Simulation summary

Crystal & Symmetry & Method & Formation energy [eV per atom] \\
\hline
AlEr3C & Pm-3m & r²SCAN & -0.57 \\
BeCs2Br4 & Pnma & r2SCAN+rVV10 & -1.75 \\
BiLa3Pb4O14 & C2 & r²SCAN & -2.03 \\
Ni2MgLa & P6_3/mmc & r²SCAN & -0.17 \\
CdCs2I3Cl & Immm & r2SCAN+rVV10 & -1.50 \\
V2FeCuO7 & C2 & r2SCAN+U & -1.95 \\
BiMg5Sc6 & Cmmm & r²SCAN & -0.16 \\
GaRh6Cr5 & Immm & r²SCAN & -0.25 \\
Al7Ta & Fm-3m & r²SCAN & -0.06 \\
In2Ag9Mg & P4/mmm & r²SCAN & -0.07 \\
GaCo6Y12 & Im-3 & r²SCAN & -0.13 \\
Al2Ni3Si & Cmmm & r²SCAN & -0.53 \\